Computed values

| Crystal | Case | Theory | Remark | Shortest Sn–N bond length [Å] | Maximum bond distance r_max(Sn–N) [Å] | Sn–Si bond length to the surface [Å] | Perpendicular height above the outermost heavy atom of the adsorbate-free substrate [Å] |
|---|---|---|---|---|---|---|---|
| Si0.5Ge0.5(100)-(2×1), with one H on each dimer atom | Sn atom (in C6H18N3Sn; bonded to 3 N, and to Si of the surface) of the adsorbed product of the step Si-H* + Sn(NMe2)4 → Si-Sn(NMe2)3* + HNMe2, coverage 0.82 per nm² | r2SCAN+rVV10 | one random arrangement of the alloy; the product may have lower forms | 2.03 | 2.05 | 2.59 | 2.4 |